Simulation summary

Within r2SCAN, an O atom (bonded to 4 In; 2.94 Å from the defect) at an O vacancy holding one H (charge -1; as H on metal; the missing O was bonded to 4 In; nearest metals In at 1.7 Å, In at 1.9 Å, In at 2.2 Å, In at 3.1 Å and In at 3.7 Å) in amorphous In-Ga-Zn-O (In:Ga:Zn = 10:1:1) (remark: not checked against measurements; a learned potential made the glass; it may ionize in a larger cell; metals trap two of the electrons, and in HSE06 such forms are almost never as stable as charge +1; without the cell's charged background, about 0.2 eV higher per unit of positive charge; with the core hole its sign may differ) is found to have an O 1s binding energy shift in the initial-state approximation, relative to the O mean in the pristine film of 0.24 eV and an initial-state O 1s core-level binding energy shift relative to the same atom in the defect-free structure of 0.08 eV. Within scalar-relativistic Hartree-Fock, an isolated neutral Y–Sn atom pair (pair energy minus the sum of the isolated-atom energies, lowest state found) (remark: not checked against measurements) is found to have a pair interaction energy at an interatomic distance of 0.7 Å of 987.0 eV, a pair interaction energy at an interatomic distance of 0.8 Å of 593.0 eV, a pair interaction energy at an interatomic distance of 0.9 Å of 367.6 eV, a pair interaction energy at an interatomic distance of 1 Å of 238.0 eV, a pair interaction energy at an interatomic distance of 1.1 Å of 159.8 eV and a pair interaction energy at an interatomic distance of 1.2 Å of 109.7 eV. Within ωB97X-D3(BJ), gaseous HfBr3⁺ (singlet, cation of: hafnium tribromide) is found to have a Hirshfeld atomic charge of Hf of 0.93 e and a charge on each bromine atom by Hirshfeld partitioning of 0.02 e. Within r²SCAN on HSE06 geometries, the F-vacancy pair (F(O)–V(N)) in sinoite (Si2N2O) (charge +1, spin 1/2, about C1 symmetry, nucleus: N with 3 Si at 1.70 to 1.71 Å, 1.7 Å from the atom with the most spin) (remark: this charge is never the stable one; in a test radical the isotropic part was over 25% off the all-electron value) is found to have a ¹⁴N Fermi contact hyperfine constant of 19.7 MHz and a dipolar hyperfine coupling T of ¹⁴N (A∥ = A_iso + 2T) of 2.28 MHz.